DFT-r2SCAN run on rhombohedral Sb2 Se2 Sn1 Te2 in R-3m, substitutional bismuth on the tin site, 1 of 4 replaced finished: average DOS within approximately ±0.4 eV of the Fermi level = 0.432 states/eV per atom
DFT-PBE run on monoclinic Ni1 Sb1 Se4 in P2/m, neutral antimony interstitial, cell size N_atoms = 24 finished: average DOS within approximately ±0.4 eV of the Fermi level = 0.501 states/eV per atom
WC run on germanium finished: average DOS within approximately ±0.4 eV of the Fermi level = 0.043 states/eV per atom
DFT-r2SCAN run on ScGeSbTe4 in R3m, Mg substituting for Sb, 1 in 4 finished: average DOS within approximately ±0.4 eV of the Fermi level = 0.111 states/eV per atom